Computed values

Sn2O3 (space group C2/m) was studied in r2SCAN + spin-orbit coupling, where its thermoelectric power of the undoped crystal at 900 K equals -433 μV/K.